DFT results

SSb2SeTh2 [P2_1/m, no. 11], at a pressure of 3 GPa by r2SCAN meta-GGA => computed band gap 0.00 eV